Computed values

Formula & Space group & Theory & Result & measured \\
\hline
Ti6Ga2C & P-3m1 & r²SCAN & photon-energy span of the hyperbolic band 0.00 eV; chroma C* 4; L* 75; a* 3; CIELAB b* 3; plasma energy (minimum over polarisation directions) 1.60 eV & - \\
orthorhombic Al1 Tb4 Zn3 & Pmmm & r²SCAN & plasma frequency anisotropy ωp,mid/ωp,max along the principal axes 0.97; solar absorptance of a flat surface 46 %; daylight transmittance at a film thickness of 10 nm 22 %; localized surface plasmon resonance quality factor −ε1/ε2 at 633 nm 0.00; 633 nm reflectivity 53 %; polarization contrast in reflectance at 633 nm 1 points & - \\
orthorhombic Ga9 Ru2 Y3 & Immm & r²SCAN & G-modulus 72 GPa; modulus of elasticity 178 GPa & - \\
orthorhombic CaTiO3 & Pnma & HSE & lattice thermal conductivity along the a axis at 300 K from the Boltzmann transport equation with HSE06 3.17 W/mK; κ_lat along the b axis at 300 K from the phonon Boltzmann equation in HSE06 2.88 W/mK; κL,c (300 K, BTE, HSE06) 2.90 W/mK; cutoff MFP giving half of the total lattice thermal conductivity at 300 K by the BTE with the HSE06 hybrid functional 1.2 nm; mean lattice contribution to the thermal conductivity at 300 K with all elements monoisotopic (Boltzmann equation, HSE06) 3.00 W/mK; fraction of the scattering of heat-carrying phonons arising from four-phonon (4ph) processes in an HSE06 Boltzmann transport calculation at 300 K 21.8 % & thermal conductivity = 4.39 W/(m K) (335.2 K), thermal conductivity = 0.0473 W/(cm K), or 4.73 W/(m K) (317.8 K) \\